Calculated properties

BaIrSn [C2/m] by r2SCAN => mean Bader charge (Ba) 1.26 e, mean Bader charge (Ir) -1.10 e, mean Bader charge (Sn) -0.16 e
Bi3TiSbO9 [P21] by r2SCAN => mean Bader charge (Bi) 2.00 e, mean Bader charge (Ti) 2.31 e, mean Bader charge (Sb) 3.05 e, mean Bader charge (O) -1.26 e
Sr3Mg2Zn [P4/mmm] by r2SCAN => mean Bader charge (Sr) 1.16 e, mean Bader charge (Mg) -1.03 e, mean Bader charge (Zn) -1.42 e
LuIr2 [Fd-3m] by r2SCAN => mean Bader charge (Lu) 1.70 e, mean Bader charge (Ir) -0.85 e
Pt2Ga2Al [P-3m1] by r2SCAN => mean Bader charge (Pt) -1.78 e, mean Bader charge (Ga) 0.73 e, mean Bader charge (Al) 2.10 e
RbCeRhS3 [P21/m] by r²SCAN+rVV10 => mean Bader charge (Rb) 0.82 e, mean Bader charge (Ce) 1.89 e, mean Bader charge (Rh) 0.21 e, mean Bader charge (S) -0.97 e
CsKCuSb [Cmcm] by r²SCAN+rVV10 => mean Bader charge (Cs) 0.69 e, mean Bader charge (K) 0.74 e, mean Bader charge (Cu) -0.22 e, mean Bader charge (Sb) -1.21 e
Zr3RhAl3Ge2 [P-62m] by r2SCAN => mean Bader charge (Zr) 1.39 e, mean Bader charge (Rh) -3.66 e, mean Bader charge (Al) 1.39 e, mean Bader charge (Ge) -2.34 e